Calculated properties

Ru2CoCu5 in P3m1, no. 156 | DFT-LDA | DOS within ~0.2 eV of EF 0.895 states/eV per atom | electron spin polarization in an energy window around EF -9.46 % | maximum atom-resolved spin moment 1.025 μB
Ba2FeO5 in I4mm, spins parallel | r2SCAN meta-GGA (remark: doubtful: the cells may be in different spin or electronic states, so their differences needn't come from the stated change) | DOS within ~0.4 eV of EF 0.545 states/eV per atom | electron spin polarization in an energy window around EF 47.01 % | maximum atom-resolved spin moment 2.003 μB
LiSr2AgO4 in P4/mmm, no. 123 | HSE06 hybrid DFT | formation energy -1.8 eV/atom
MnTiF6 in P-1, no. 2 | HSE06 hybrid DFT | calculated bandgap 3.5 eV
TaTiV2Pd12 in I4/mmm, no. 139 | PBEsol+DMFT | largest screened d-shell local moment in the paramagnetic phase 2.254 μB | largest instantaneous d-electron local moment 2.703 μB
Zn4InAlO7 in P63/mmc, no. 194 | r2SCAN meta-GGA | mean atomic volume 12 Å^3/atom
GdAg2In in Fm-3m | GGA-PBEsol | calculated bandgap 0.0 eV
NiPt3Si8 in Pm-3m, no. 221, +1.2% biaxial strain in the (110) plane | AM05 (remark: doubtful) | total energy per atom referenced to zero strain 1.109 meV per atom
Ni5AuIn2 in I4/mmm, no. 139 | r2SCAN meta-GGA | DOS within ~0.2 eV of EF 0.685 states/eV per atom | maximum atom-resolved spin moment 0.369 μB
CeSc2In3 in P4/mmm | GGA-PBEsol | elastic constant C33 100.9 GPa | elastic constant C44 65.42 GPa | VRH Poisson's ratio 0.275 | polycrystalline longitudinal sound velocity 4.083 km s⁻¹ | S-wave velocity of the polycrystalline material 2.273 km s⁻¹ | elastic Debye temperature θD 266.0 K
Ni3Cu2Zn3 in Immm, no. 71, +3% biaxial strain in the (001) plane | r2SCAN meta-GGA | mean atomic volume 12 Å^3/atom
TiTa2Mo in F-43m | HSE06 hybrid DFT | DOS within ~0.2 eV of EF 1.172 states/eV per atom | ⟨vF⟩ 5.656 10⁵ m/s